Compound  Space group  System  Method  Remark  Result
rhodium aluminide (RhAl)  Pm-3m, cubic  hydrogen atoms inserted at random interstitial positions, defect-to-lattice-site ratio 11.8:100  DFT (PBEsol)  -  typical distance from H to the nearest H 2.87 Å; typical distance from H to the nearest Al 2.08 Å; typical distance from H to the nearest Rh 1.67 Å; typical distance from Al to the nearest Al 2.93 Å; typical distance from Al to the nearest Rh 2.53 Å; typical distance from Rh to the nearest Rh 2.93 Å
CH3C adsorbed on Rh(111) precovered with 6.0 CH3C per nm²  -  1.01 nm² cell  rev-vdW-DF2  this method missed its lab check on clean surfaces  formation energy (against CH4(g) and H2(g)) 1.21 eV; change in adsorption energy from the clean surface (positive if weaker) 0.38 eV
CrB-type yttrium monosilicide  -  at the r2SCAN equilibrium geometry, lattice constants ordered c < a < b  DFT (PBEsol)  -  product ρλ of resistivity and mean free path (constant mean free path, along a) 54.2 ×10⁻¹⁶ Ω m²; product ρλ of resistivity and mean free path (constant mean free path, along b) 31.8 ×10⁻¹⁶ Ω m²; product ρλ of resistivity and mean free path (constant mean free path, along c) 8.13 ×10⁻¹⁶ Ω m²; product ρλ of resistivity and mean free path (constant mean free path, from the conductivity's mean over directions) 17.4 ×10⁻¹⁶ Ω m²
gaseous ZrH3  -  -  ωB97M-V//PBE0-D3(BJ)  -  ground-state spin multiplicity 2
Pt  Fm-3m  free-standing 4.98 nm thick (111) film, 22 atomic layers, 300 K, current along [1-21]  DFT (PBEsol)  not checked against measurements  ballistic conductance per width (Fermi level shifted by -0.2 eV) 120 G₀/nm; ballistic conductance per width (Fermi level shifted by -0.1 eV) 123 G₀/nm; ballistic conductance per width (Fermi level shifted by +0.1 eV) 97.8 G₀/nm; ballistic conductance per width (Fermi level shifted by +0.2 eV) 81.5 G₀/nm
NaCl-type lutetium monotelluride  -  r2SCAN lattice parameters and atomic positions  LAK + Boltzmann transport with a constant relaxation time  the same calculation in r2SCAN missed its lab check on Hall coefficients for a constant mean free path; without dispersion, so weakly bound layers or chains may lie too far apart; the lattice has imaginary phonons at 295 K in one or more functionals  ordinary weak-field Hall coefficient at 295 K (negative if electron-like) -2.44 ×10⁻¹⁰ m³/C
the reaction NbI5(g) + 9/2 SiH3CH3(g) → NbSi2(s) + 5/2 SiI2(g) + 27/4 H2(g) + 9/2 CH3(g)  -  -  ωB97M-V with measured sublimation enthalpies and rev-vdW-DF2's formation energy of the solid  this method missed its lab check  reaction enthalpy at 298 K 9.66 eV
gas-phase reaction HfCpCl3 + cyclo[CH2SiH2CH2SiH2] → Hf(CH2SiH2CH2SiH2Cl)CpCl2  -  second reactant: a molecular model of a carbosilane ring of two Si; surface modeled: a low-k organosilicate  transition-state theory with Eckart tunneling on PW6B95-D3(BJ)//ωB97X-D3(BJ)  not checked against measurements; another of the model's groups binds in the highest saddle, which may lie too low  log10 of the rate constant in cm³ molecule⁻¹ s⁻¹ (100 °C, high-pressure limit) -31.4; log10 of the rate constant in cm³ molecule⁻¹ s⁻¹ (200 °C, high-pressure limit) -28.2; log10 of the rate constant in cm³ molecule⁻¹ s⁻¹ (300 °C, high-pressure limit) -26.1; log10 of the rate constant in cm³ molecule⁻¹ s⁻¹ (400 °C, high-pressure limit) -24.6
clean W(110) surface  -  reaction HfCp(NMe2)3 → C11H22HfN3* + H* (by C-H scission; HfCp(NMe2)3 = (cyclopentadienyl)tris(dimethylamido)hafnium) at a full inhibitor layer of thiophene (bound by thiophene → C4H4S*; 2.7 per nm²), 1.48 nm² supercell  r2SCAN+rVV10  not checked against measurements  transition-state energy (relative to the separated reactants) 0.17 eV; activation barrier (from the adsorbed state) 1.21 eV; shift of the transition-state energy by the inhibitor (inhibited less uninhibited surface, each at its best site) 3.39 eV
gaseous SeHF⁺  -  doublet, cation of: fluorohydridoselenium  ωB97X-D3(BJ)  -  Se-H distance 1.487 Å; Se-F distance 1.673 Å; F-Se-H angle 95 degrees
Σ19 (532)[-111] symmetric tilt grain boundary in rock-salt MgO  -  -  DFT (PBEsol)  not checked against measurements  work of separation 1.85 J/m²
aqueous cleavage of the Si-Si bond of SiH2(OH)-SiH2CH3 (a cluster model of carbon-doped silicon) by F⁻  -  3 additional explicit H₂O, etchant at 1 mol L⁻¹, associative reaction path  ωB97M-V/SMD//B3LYP-D4  this method missed its lab check  Gibbs energy of the reactant complex relative to the separated reactants (25 °C) 21.7 kJ/mol; Gibbs energy of the first intermediate relative to the separated reactants (adduct, 25 °C) 34.6 kJ/mol; Gibbs energy of the second transition state relative to the separated reactants (Si-Si breaks, 25 °C) 81.0 kJ/mol; Gibbs energy of the second intermediate relative to the separated reactants (with the bond broken and a new group on the center, 25 °C) 73.7 kJ/mol; Gibbs energy of the third transition state relative to the separated reactants (2 H transfers, 25 °C) 75.1 kJ/mol; Gibbs energy of the product complex relative to the separated reactants (25 °C) -74.6 kJ/mol
gas-phase protolysis Rh(acac)(cod) + HCl → Rh(cod)Cl + Hacac  -  Hacac: acetylacetone (enol), acac: acetylacetonate, cod: 1,5-cyclooctadiene  r2SCAN-D4//ωB97X-D3(BJ)  the same calculation in ωB97M-V missed its lab check on transition metals' reaction enthalpies  reaction enthalpy at 298 K 51.3 kJ/mol
isolated neutral Rh–Xe diatomic system  -  lowest state found, referenced to the free atoms  scalar-relativistic Hartree-Fock  not checked against measurements  interaction energy (2.4 Å apart) 1.646 eV; interaction energy (2.6 Å apart) 0.906 eV
rock salt GaN with Zn on 25% of the cation sites and Nb on 12.5% of the cation sites  -  stress-free, one quasi-random Ga30Zn12Nb6N48 cell  r2SCAN+rVV10  this method missed its lab check  energy relative to the wurtzite phase 582.3 meV per formula unit
Al(CH2CHCH2)(C2H5) adsorbed on Al/Ir-terminated IrAl(110)  -  -  rev-vdW-DF2  this method missed its lab check  formation energy (against Al(s), CH4(g) and H2(g)) 1.89 eV